First-principles data

## neutral OV in zinc-blende SiC at a lattice strain of (+2, +2, −1.5)%
ΔSCF r²SCAN results
zero-phonon transition energy: 0.9658 eV

## hexagonal boron nitride co-doped with carbon at the B(0,0) and N(1,1) sites, oxygen at the N(2,0) site and beryllium at the B(2,1) site
ΔSCF with r²SCAN (spin-purified singlet) results
zero-phonon transition energy: 1.749 eV